Calculated properties

monoclinic HfO2 (P21/c), vacancy of O, on the O site with 3 Hf neighbours at a mean 2.08 Å, net spin 1 μB at charge +1 and 0 μB at charge 0, in a metastable form at charge 0; hybrid DFT (HSE06); (0/+) thermodynamic transition level above the valence band edge 4.12 eV; (0/+) thermodynamic transition level below the conduction band edge 1.60 eV
an adlayer of atomic Br on Rh(111), 1.01 nm² cell; rev-vdW-DF2; E_f per adsorbate at 8.9 nm⁻² (average, referenced to Br2(g)) -1.60 eV; E_f per adsorbate at 10.9 nm⁻² (average, referenced to Br2(g)) -1.22 eV; E_f per adsorbate at 11.9 nm⁻² (average, referenced to Br2(g)) -1.09 eV